Compound & Symmetry & Method & Result \\
\hline
Rh$_{2}$Ni$_{5}$Cr$_{2}$ & P-1, no. 2 & DFT (r2SCAN) & mean net atomic charge of Cr from Bader analysis 0.82 e; mean net atomic charge of Ni from Bader analysis -0.12 e; mean net atomic charge of Rh from Bader analysis -0.52 e \\
NaRb$_{4}$At$_{5}$ & R-3m, no. 166 & r2SCAN+rVV10 & mean net atomic charge of Rb from Bader analysis 0.80 e; mean net atomic charge of Na from Bader analysis 0.87 e; mean net atomic charge of At from Bader analysis -0.82 e \\
V$_{2}$FeSe$_{4}$ & Cm, no. 8 & DFT (r2SCAN) & mean net atomic charge of Fe from Bader analysis 1.02 e; mean net atomic charge of V from Bader analysis 1.35 e; mean net atomic charge of Se from Bader analysis -0.93 e \\
Al$_{5}$Cu$_{5}$Ca$_{2}$ & Pmmm, no. 47 & DFT (r2SCAN) & mean net atomic charge of Ca from Bader analysis 1.36 e; mean net atomic charge of Cu from Bader analysis -1.24 e; mean net atomic charge of Al from Bader analysis 0.70 e \\
Ta4V2Si3C3 & C2/c & DFT (r2SCAN) & mean net atomic charge of Ta from Bader analysis 1.49 e; mean net atomic charge of V from Bader analysis 1.22 e; mean net atomic charge of Si from Bader analysis -0.90 e; mean net atomic charge of C from Bader analysis -1.90 e \\
C$_{6}$H$_{8}$F$_{12}$N$_{4}$Ta$_{2}$ & P2$_{1}$/c, no. 14 & r2SCAN+rVV10 & mean net atomic charge of Ta from Bader analysis 3.29 e; mean net atomic charge of C from Bader analysis 0.35 e; mean net atomic charge of N from Bader analysis -0.83 e; mean net atomic charge of H from Bader analysis 0.38 e; mean net atomic charge of F from Bader analysis -0.70 e \\
Pt$_{5}$NiSe$_{12}$ & C2/m, no. 12 & r2SCAN+rVV10 & mean net atomic charge of Ni from Bader analysis 0.52 e; mean net atomic charge of Pt from Bader analysis 0.17 e; mean net atomic charge of Se from Bader analysis -0.11 e \\
Au$_{4}$La$_{3}$Si$_{4}$ & Immm, no. 71 & DFT (r2SCAN) & mean net atomic charge of La from Bader analysis 1.62 e; mean net atomic charge of Au from Bader analysis -1.15 e; mean net atomic charge of Si from Bader analysis -0.06 e \\
U$_{2}$O$_{2}$Cl$_{4}$F & Cmmm, no. 65 & r2SCAN+U & mean net atomic charge of U from Bader analysis 2.73 e; mean net atomic charge of O from Bader analysis -1.11 e; mean net atomic charge of Cl from Bader analysis -0.62 e; mean net atomic charge of F from Bader analysis -0.75 e \\
YbTl$_{2}$LiCl$_{6}$ & P2$_{1}$/c, no. 14 & r2SCAN+rVV10 & mean net atomic charge of Li from Bader analysis 0.92 e; mean net atomic charge of Tl from Bader analysis 0.78 e; mean net atomic charge of Yb from Bader analysis 2.05 e; mean net atomic charge of Cl from Bader analysis -0.76 e \\
SrAg6Sn6 & Immm & DFT (r2SCAN) & mean net atomic charge of Sr from Bader analysis 1.35 e; mean net atomic charge of Ag from Bader analysis -0.21 e; mean net atomic charge of Sn from Bader analysis -0.01 e \\
PuTl$_{2}$Se$_{3}$ & C2/m, no. 12 & r2SCAN+rVV10 & mean net atomic charge of Tl from Bader analysis 0.54 e; mean net atomic charge of Pu from Bader analysis 1.80 e; mean net atomic charge of Se from Bader analysis -0.96 e \\
CuY$_{5}$S$_{4}$ & C2/m, no. 12 & DFT (r2SCAN) & mean net atomic charge of Y from Bader analysis 1.73 e; mean net atomic charge of Cu from Bader analysis -2.04 e; mean net atomic charge of S from Bader analysis -1.65 e \\
TiSiTe & P4/nmm, no. 129 & r2SCAN+rVV10 & mean net atomic charge of Ti from Bader analysis 1.39 e; mean net atomic charge of Si from Bader analysis -0.58 e; mean net atomic charge of Te from Bader analysis -0.81 e \\
fluorite-type NbH$_{2}$ & - & DFT (r2SCAN) & mean net atomic charge of Nb from Bader analysis 1.34 e; mean net atomic charge of H from Bader analysis -0.67 e \\
GdCu4Tl & F-43m & DFT (r2SCAN) & mean net atomic charge of Gd from Bader analysis 1.51 e; mean net atomic charge of Cu from Bader analysis -0.27 e; mean net atomic charge of Tl from Bader analysis -0.43 e \\
Pt$_{13}$La$_{3}$B$_{2}$ & P6/mmm, no. 191 & DFT (r2SCAN) & mean net atomic charge of La from Bader analysis 1.76 e; mean net atomic charge of Pt from Bader analysis -0.45 e; mean net atomic charge of B from Bader analysis 0.28 e \\
CsK3Br4 & Cmmm & r2SCAN+rVV10 & mean net atomic charge of Cs from Bader analysis 0.82 e; mean net atomic charge of K from Bader analysis 0.85 e; mean net atomic charge of Br from Bader analysis -0.84 e \\
PdRb$_{2}$Br$_{2}$Cl$_{2}$ & Pmm2, no. 25 & r2SCAN+rVV10 & mean net atomic charge of Rb from Bader analysis 0.86 e; mean net atomic charge of Pd from Bader analysis 0.54 e; mean net atomic charge of Br from Bader analysis -0.51 e; mean net atomic charge of Cl from Bader analysis -0.61 e \\
ScBi$_{2}$Na$_{3}$Se$_{6}$ & C2/m, no. 12 & r2SCAN+rVV10 & mean net atomic charge of Na from Bader analysis 0.86 e; mean net atomic charge of Bi from Bader analysis 1.20 e; mean net atomic charge of Sc from Bader analysis 1.83 e; mean net atomic charge of Se from Bader analysis -1.13 e \\
NaAmC$_{2}$O$_{6}$ & Pmc2$_{1}$, no. 26 & DFT (r2SCAN) & mean net atomic charge of Na from Bader analysis 0.90 e; mean net atomic charge of Am from Bader analysis 2.21 e; mean net atomic charge of C from Bader analysis 2.36 e; mean net atomic charge of O from Bader analysis -1.31 e \\
ScCe$_{3}$Tl$_{3}$S$_{8}$ & R-3m, no. 166 & r2SCAN+rVV10 & mean net atomic charge of Tl from Bader analysis 0.63 e; mean net atomic charge of Ce from Bader analysis 1.92 e; mean net atomic charge of Sc from Bader analysis 1.89 e; mean net atomic charge of S from Bader analysis -1.19 e \\
Ba2ScCmO6 & Fm-3m & DFT (r2SCAN) & mean net atomic charge of Ba from Bader analysis 1.59 e; mean net atomic charge of Sc from Bader analysis 2.08 e; mean net Bader charge per curium atom 2.32 e; mean net atomic charge of O from Bader analysis -1.26 e \\
CuCsBr$_{3}$ & C222$_{1}$, no. 20 & r2SCAN+U+rVV10 & mean net atomic charge of Cs from Bader analysis 0.85 e; mean net atomic charge of Cu from Bader analysis 0.79 e; mean net atomic charge of Br from Bader analysis -0.55 e \\
C$_{18}$H$_{12}$N$_{2}$O$_{2}$ & P-1, no. 2 & r2SCAN+rVV10 & mean net atomic charge of C from Bader analysis 0.10 e; mean net atomic charge of H from Bader analysis 0.07 e; mean net atomic charge of O from Bader analysis -0.78 e; mean net atomic charge of N from Bader analysis -0.56 e \\
SnCaB$_{12}$ & Fm-3m, no. 225 & DFT (r2SCAN) & mean net atomic charge of Ca from Bader analysis 1.58 e; mean net atomic charge of Sn from Bader analysis 1.24 e; mean net atomic charge of B from Bader analysis -0.24 e \\
ZrSiAs & P4/nmm, no. 129 & DFT (r2SCAN) & mean net atomic charge of Zr from Bader analysis 1.61 e; mean net atomic charge of Si from Bader analysis -0.58 e; mean net atomic charge of As from Bader analysis -1.03 e \\
Al$_{3}$ZnMg & P2$_{1}$/m, no. 11 & DFT (r2SCAN) & mean net atomic charge of Mg from Bader analysis 1.55 e; mean net atomic charge of Zn from Bader analysis -1.70 e; mean net atomic charge of Al from Bader analysis 0.05 e \\
HgTi(AsO4)2 & C2/m & DFT (r2SCAN) & mean net atomic charge of Hg from Bader analysis 1.18 e; mean net atomic charge of Ti from Bader analysis 2.44 e; mean net atomic charge of As from Bader analysis 2.88 e; mean net atomic charge of O from Bader analysis -1.17 e \\
SrRhNpO6 & P-31c & DFT (r2SCAN) & mean net atomic charge of Sr from Bader analysis 1.70 e; mean net atomic charge of Rh from Bader analysis 1.45 e; mean net atomic charge of Np from Bader analysis 2.84 e; mean net atomic charge of O from Bader analysis -1.00 e \\
Sc$_{6}$GeAs$_{3}$P$_{2}$ & C2/m, no. 12 & DFT (r2SCAN) & mean net atomic charge of Sc from Bader analysis 1.66 e; mean net atomic charge of Ge from Bader analysis -1.57 e; mean net atomic charge of As from Bader analysis -1.63 e; mean net atomic charge of P from Bader analysis -1.75 e \\
WTl$_{2}$I$_{2}$Cl$_{4}$ & C2/m, no. 12 & r2SCAN+U+rVV10 & mean net atomic charge of Tl from Bader analysis 0.72 e; mean net atomic charge of W from Bader analysis 1.92 e; mean net atomic charge of I from Bader analysis -0.43 e; mean net atomic charge of Cl from Bader analysis -0.62 e \\